Simulation summary

FeH6MgPb (space group F-43m, cubic), at a pressure of 12 GPa by revPBE => average volume per atom 8.3 A^3/atom
SnGeSi2O8 (space group Pmmm) by rigid-ion Morse (force field) => average volume per atom 9.5 A^3/atom